First-principles data

When aqueous Ge-O scission with H3PO4 as the etching species (Ge(OH)3-OSiH3 cluster for SiGe oxide) (extra explicit waters: 6, etchant: 1 M, mechanism: associative) is calculated with PBE0-D3(BJ)/SMD//B3LYP-D4 (remark: this method missed its lab check), the Δ‡G at 25 °C (greatest increase from the reactants or any preceding local minimum) is 50.1 kJ mol⁻¹ and the log10 of the pseudo-first-order Eyring rate constant per bond in s⁻¹ at 25 °C and 1 mol/L etchant is 4.0.